Computed values

r²SCAN+rVV10 run on InLaSb (P4/nmm), no spin finished: mass per unit volume = 6.47 g/cm³, cohesive energy per atom = 4.19 eV per atom, N(E_F) = 0.265 per eV per atom
DFT (r2SCAN) run on zircon-type thorium(IV) silicate (100) finished: γ_surf = 0.91 J/m²
DFT (r2SCAN) run on CdCu2GeSeS3 (Cm) finished: calculated E_g = 0.61 eV
DFT (r2SCAN) run on Tc2V2Ti (I4/mmm) finished: mass per unit volume = 8.21 g/cm³, energy above the lowest-energy combination of other phases = -35 meV per atom, cohesive energy per atom = 5.79 eV per atom, N(E_F) = 0.45 per eV per atom
DFT (r2SCAN) run on Sn8Ga7Ti20 (Pmma) finished: average volume per atom = 17.6 Å3/atom
DFT (r2SCAN) run on YAu3 (Pmmn), (010) surface finished: γ_surf = 1.02 J/m²
DFT (r2SCAN) run on NaTa10Nb4W7Bi2 (P4/mmm) finished: average volume per atom = 18.4 Å3/atom
DFT (PBEsol) run on Hf2Ru (P-3m1) finished: magnetic moment = 0.00 μB/atom
DFT (r2SCAN) run on Cu16ZnGa15Se16S15I (P1) finished: Debye-averaged speed of sound = 2.85 km/s, maximum sound velocity over all directions = 5.19 km/s, minimum sound velocity over all directions = 2.03 km/s, polycrystalline acoustic impedance = 24.6 MRayl, Cahill's glass limit of the phonon thermal conductivity at 300 K = 0.69 W/mK
DFT (r2SCAN) run on AlLi8 (100) (I4/mmm) finished: work function Φ = 2.91 eV
DFT (r2SCAN) run on CuV2O6 (Pbcn) finished: mass per unit volume = 4.89 g/cm³, energy above the lowest-energy combination of other phases = 34 meV per atom, cohesive energy per atom = 5.45 eV per atom
r²SCAN+rVV10 run on Zn4CuS4Cl (P2_13) finished: mass per unit volume = 4.15 g/cm³, energy above the lowest-energy combination of other phases = 55 meV per atom, cohesive energy per atom = 3.32 eV per atom
DFT (r2SCAN) run on BaNb2O6 (barium metaniobate) (Fd-3m) finished: magnetic moment = 0.00 μB/atom
hybrid DFT (HSE06) run on ThCeO4 (R-3m) finished: calculated minimum direct band gap = 3.73 eV, mass per unit volume = 8.75 g/cm³, energy above the lowest-energy combination of other phases = 12 meV per atom
DFT (r2SCAN) run on TaTi4C3N2 (I4/mmm) finished: heat of formation = -1.34 eV per atom
DFT (r2SCAN) run on Pd3Ni18Ta7 (001) (P2_1/m), no spin finished: γ_surf = 1.59 J/m²
r²SCAN+rVV10 run on TiCs2Te3 (Cmcm) finished: mass per unit volume = 4.63 g/cm³, energy above the lowest-energy combination of other phases = -26 meV per atom, cohesive energy per atom = 3.48 eV per atom
DFT (r2SCAN) run on IrRuPb2O7 (Imma) finished: K_0 = 167 GPa
DFT (r2SCAN) run on BeNiW (011) (Imma), no spin finished: γ_surf = 3.08 J/m²
DFT (r2SCAN) run on ZnTaSi2N4 (P-6m2) finished: mass per unit volume = 6.46 g/cm³, energy above the lowest-energy combination of other phases = 156 meV per atom, cohesive energy per atom = 5.73 eV per atom, N(E_F) = 0.18 per eV per atom
DFT (r2SCAN) run on PtLi2Si3 (10-10) (P6_3/mmc) (remark: on (10−10), C next to Li, H to Li and Si) finished: r2SCAN CH4(g) dissociative chemisorption barrier = 1.67 eV, dissociation barrier of adsorbed CH4 (r2SCAN) = 1.75 eV, r2SCAN TS energy for CH4 dissociation relative to the gas-phase molecule and clean surface = 1.67 eV
PBEsol, at the ground state's structure run on barytocalcite barium calcium carbonate finished: estimated E_C − E_5d(Ce³⁺) = 1.53 eV
DFT (r2SCAN) run on CsC6O3NH4 (P21/c) finished: mass per unit volume = 2.34 g/cm³, energy above the lowest-energy combination of other phases = 142 meV per atom, cohesive energy per atom = 5.20 eV per atom
DFT (r2SCAN) run on Ni2Ca2O5 (Pbam), neutral O vacancy finished: vacancy-induced change in total magnetic moment = 0.99 Bohr magnetons